Computed values

We ran ωB97M-V/SMD//B3LYP-D4 on TS-1 of Si-Si bond breaking by the HF2⁻ anion in the silicon model cluster SiF3-SiH2OH in aqueous solution (3 further explicit waters, etchant at 1 mol/L, associative path; at this point: Si-F forms) and found that its Wiberg bond order between the central Si and the leaving Si is 0.88, its central Si atomic charge (IAO) is 1.60 e, its IAO charge on the leaving Si is 0.83 e and its Wiberg bond index of the forming Si–F bond is 0.18.

When the exchange reaction WOF4(g) + In(CH3)3(g) → WO(CH3)F3(g) + In(CH3)2F(g) is calculated with PW6B95-D3(BJ)//ωB97X-D3(BJ) (remark: not checked against measurements), the enthalpy change at 298 K from the separated reactants to the singlet activated complex of step 1 of 2 is -31.0 kJ mol⁻¹.

When the gas-phase ligand exchange Pt(CH3)F5 + Al(CH3)3 → Pt(CH3)2F4 + Al(CH3)2F is calculated with PW6B95-D3(BJ)//ωB97X-D3(BJ) (remark: not checked against measurements; a species has a lower, rearranged form; strong spin-orbit coupling is left out; a species is a high-lying triplet, not what would really form), the ΔHr(T = 298 K) is -398.7 kJ mol⁻¹.

When an O atom (bonded to 1 In, 1 Ga and 1 Zn; 3.61 Å from the defect) at interstitial H (charge +1; as a hydroxyl; nearest metals Ga at 2.2 Å, Zn at 2.4 Å, Ga at 2.7 Å, In at 2.8 Å and In at 2.9 Å) in amorphous indium gallium zinc oxide with an atomic ratio of In:Ga:Zn = 1:4:1 is calculated with r2SCAN meta-GGA (remark: such values missed their lab check; a learned potential made the glass), the C_Q(¹⁷O) is 5.01 MHz and the asymmetry parameter of the nuclear quadrupole interaction is 0.36.

When the reactant complex of the gas-phase insertion AlH(CH3)2 + GeH2 → Al(GeH3)(CH3)2 (singlet) is calculated with r2SCAN-D4//ωB97X-D3(BJ) (remark: not checked against measurements), the H_rel (298 K, separated reactants as zero) is -139.4 kJ mol⁻¹.

We ran r2SCAN-D4//ωB97X-D3(BJ) on the gas-phase dissociative ionization e⁻ + Pt(CO)3(CNMe) → Pt(CO)2(CNMe)⁺ + CO + 2 e⁻ (CNMe: methyl isocyanide) (remark: not checked against measurements) and found that its thermodynamic threshold energy at 0 K is 8.42 eV.

When the addition of H2O to aqueous [Sr(C6H4O2)(H2O)6] with loss of H⁺ to form [Sr(C6H4O2)(OH)(H2O)6]⁻ (ligand, in any protonation state: catecholate) is calculated with ωB97M-V/C-PCM//B3LYP-D4 with no outer waters and a literature proton hydration energy (remark: the same calculation in ωB97M-V/SMD missed its lab check), the pK_a at 25 °C is 16.4.

When a C atom (in C5MoO5; bonded to O and Mo, and to Pd of the surface; one of 3 alike) of reacted Mo(CO)6 (split into C5MoO5 (on Pd) and CO (on Pd)) on uncovered (111) face of palladium (at a coverage of 0.95/nm²) is calculated with r2SCAN+rVV10 (remark: other products may be lower), the d_C-O is 1.17 angstrom, the d_C-Mo is 2.00 angstrom, the interatomic distance of the C-Pd bond (adsorbate to substrate) is 2.23 angstrom and the height z (z = 0 at the top heavy atom of the adsorbate-free surface) is 2.2 angstrom.

When the (In_Si + Pt_Si) complex in elemental silicon (charge 0, spin 1/2, about Cs symmetry, nucleus: Si with 1 Pt at 2.32 Å and 3 Si at 2.34 to 2.39 Å, 4.02 Å from the atom with the most spin, mean of 2 alike) is calculated with PBEsol on HSE06 geometries (remark: the isotropic part lacks core polarization), the ²⁹Si isotropic hyperfine coupling constant is -16.6 MHz and the anisotropic ²⁹Si hyperfine constant b (A∥ = a + 2b) is -5.14 MHz.

When Sc_Cd in cadmium(II) telluride (charge +1, atom: Te with 1 Sc at 2.81 Å and 3 Cd at 2.90 Å, 2.8 Å from the defect) is calculated with r2SCAN ΔSCF (remark: such values missed their lab check, which had only other elements), the Te 3d core-level shift relative to the perfect crystal is 0.37 eV, the Te 3d BE shift due to initial-state effects, relative to the perfect lattice is 0.30 eV and the final-state contribution to the Te 3d core-level shift relative to the perfect crystal is 0.07 eV.

We ran binary-encounter-Bethe (BEB) theory on Hartree-Fock orbitals with an ωB97M-V threshold on gaseous Sc(SMe)3 (name: tris(methanethiolato)scandium) (remark: not checked against measurements) and found that its total electron ionization (EI) cross-section maximum is 23.8 Å² and its position of the maximum in the electron ionisation cross-section is 64 eV.

When AlClI2 adsorbed on the Al-terminated Ni2Al3(10-11) surface is calculated with optB88-vdW//rev-vdW-DF2 (remark: the same calculation in rev-vdW-DF2 missed its lab check on binding energies), the Gibbs free energy change on adsorption (harmonic) at 200 °C and 10 Pa is -1.59 eV, the Gibbs free energy change on adsorption (harmonic) at 300 °C and 10 Pa is -1.33 eV and the Gibbs free energy change on adsorption (harmonic) at 400 °C and 10 Pa is -1.06 eV.

When the band of the O-H stretch of OH bonded to two Zn (one mode per cell) at the reacting site before the step O-H* + O-ZnEt* → (O)2Zn* + C2H6 (earlier: ZnEt2 binds at O-H and loses Et as C2H6) on OH-terminated amorphous InGaZnO4 (6.9 OH nm⁻²) (slab model with a cell area of 1.2 nm²) is calculated with DFT (PBEsol) (remark: not checked against measurements; one small patch, and a learned potential made the glass), the infrared intensity per cell for polarization perpendicular to the surface is 10 km/mol.

When the reaction Ta(N(CH3)2)5(g) + 6 NH3(g) → TaN(s) + 10 HCN(g) + 19 H2(g) is calculated with r2SCAN+rVV10//rev-vdW-DF2 (remark: this method missed its lab check, putting depositions too far uphill), the reaction energy (electronic) is 24.36 eV, the ΔG at 200 °C with each gas at 1 bar is 5.76 eV, the ΔG at 300 °C with each gas at 1 bar is 2.82 eV and the ΔG at 400 °C with each gas at 1 bar is -0.17 eV.

When an O atom (bonded to 2 Ga and 1 Zn; 2.03 Å from the defect) at an O vacancy with one H 3.1 Å away (charge -1; as H on metal; the missing O was bonded to 2 Ga and 1 Zn; the metals nearest to the vacant site are In at 1.8 Å, Zn at 2.1 Å, Ga at 2.7 Å, In at 3.0 Å and Ga at 3.1 Å) in amorphous In-Ga-Zn oxide (In:Ga:Zn = 1:1:2) is calculated with r2SCAN meta-GGA (remark: such values missed their lab check; a learned potential made the glass; it may ionize in a larger cell; metals trap two of the electrons, and in HSE06 such forms are almost never as stable as charge +1), the C_Q(¹⁷O) is 4.01 MHz and the asymmetry parameter of the nuclear quadrupole interaction is 0.62.

When TS2 (aqueous In–P cleavage by OH⁻, In(OH)2(H2O)-PH2 cluster model of InP) (no further explicit waters, etchant at 1 mol/L, hydrolysis; at this point: H transfer) is calculated with ωB97M-V/SMD//B3LYP-D4, the WBI of the In–P bond to the leaving group is 0.05, the central In atomic charge (IAO) is 1.61 e and the IAO charge on the leaving P is -0.52 e.

We ran r2SCAN+rVV10//rev-vdW-DF2 on CN(ads) on (Al,Ir)-terminated IrAl(110) with preadsorbed Al (15.6 nm⁻²) (periodic surface cell of 1.02 square nanometres) (remark: the same calculation in rev-vdW-DF2 missed its lab check on clean surfaces; the surface itself rearranges) and found that its E_f [CH4(g)/NH3(g)/H2(g) reference] is 3.06 eV and its adsorption energy relative to that on the clean surface (positive = destabilized) is 0.67 eV.

When an O atom (in C5H7O2; bonded to C, and to Zn of the surface; accepting an H bond from O) of reacted acetylacetone (enol) (split into C5H7O2 (on Zn) and H (on O)) on fluorinated w-ZnO(10-10), 11.9 F nm⁻² (at a coverage of 0.75/nm²) is calculated with PBEsol ΔSCF on r2SCAN+rVV10 geometries (remark: not checked against measurements; the surface is metastable, as it has a lower form; other products may be lower), the O 1s binding energy minus that of O bonded to C in gaseous acetylacetone is 0.61 eV.

When Re_Al in aluminium nitride (spin magnetic moments of 1 and 2 μB in charge states +3 and +2, respectively) is calculated with HSE06 hybrid DFT (remark: such energies were too low in their lab check), the vertical emission energy for radiative electron capture at charge state +3 is 4.23 eV and the vertical photoionisation energy for hole release from charge state +3 is 1.36 eV.

When an ordered alloy with Sb on 1 of 8 P sites in InP (F-43m) (neutral In8P7Sb cell of symmetry F-43m, in shear on (111) along [11-2], other stresses relaxed) is calculated with r2SCAN meta-GGA, the d(In–Sb) of the most stretched bond at shear strain γ = 0% is 2.727 angstrom, the d(In–Sb) of the most stretched bond at shear strain γ = 1.4% is 2.727 angstrom, the d(In–Sb) of the most stretched bond at shear strain γ = 3.5% is 2.728 angstrom, the d(In–Sb) of the most stretched bond at shear strain γ = 7% is 2.731 angstrom, the d(In–Sb) of the most stretched bond at shear strain γ = 10.5% is 2.735 angstrom and the d(In–Sb) of the most stretched bond at shear strain γ = 14% is 2.741 angstrom.

When the loss of one O atom from adsorbed CF3C(O)2CC(CF3)O to the Rh(100) surface, leaving CF3C(O)CC(CF3)O* and O* is calculated with RPBE//rev-vdW-DF2 (remark: not checked against measurements), the reaction energy with each species adsorbed separately is -0.80 eV.

We ran rev-vdW-DF2 on the reaction CH3* → CH2* + H* on Ni-terminated δ-Ni2Si(100) (axes b < a < c) precovered with 7.6 CH3 per nm² (periodic surface cell of 1.05 square nanometres) (remark: not checked against measurements; the layer rearranges into a higher form than its reference, and a lower one may exist; the search may have missed a lower arrangement of the layer) and found that its reaction energy with each species adsorbed separately is 0.29 eV.

We ran r2SCAN on HSE06 geometries on the (C_Al + Ga_Al) complex in alpha-aluminum(III) oxide (R-3c) (charge +3, spin 1, about C1 symmetry, nucleus: O with 4 Al at 1.87 to 2.07 Å, 2.44 Å from the atom with the most spin) (remark: in a test radical the isotropic part was over 25% off the all-electron value) and found that its a_iso(¹⁷O) is -15.0 MHz and its anisotropic part b of the ¹⁷O hyperfine interaction (A∥ = a_iso + 2b) is -15.7 MHz.

When CH3CH2I adsorbed on Ru(0001) precovered with 1.3 hfac per nm² (1.59 nm² cell, hfac: hexafluoroacetylacetonate) is calculated with rev-vdW-DF2 (remark: this method missed its lab check on clean surfaces; the clean surface's cell may differ in width), the adsorption energy relative to that on the clean surface (positive = destabilized) is -0.30 eV.